Calculated properties

crystal & system & method & remark & result \\
\hline
CH$_{2}$C(O)CHC(CH$_{2}$)O(ads) → CH$_{2}$CCHC(CH$_{2}$)O(ads) + O(ads) on Si-terminated PtSi(011) (axes b < a < c) & - & RPBE//rev-vdW-DF2 & the barrier may be too low, as DFT didn't follow the whole path & activation barrier from the adsorbed reactant 1.11 eV \\
clean Ru(0001) & ordered monolayer of the carboxylic acid C13H10O2 (R-COOH → RCOO* + ½ H2, R = biphenyl-4-yl) & r²SCAN+rVV10 on rev-vdW-DF2 geometries & this kind of calculation missed its lab check & packing density with the lowest energy per molecule (out of 3.17, 3.97 and 4.54) 4.54 molecules/nm² \\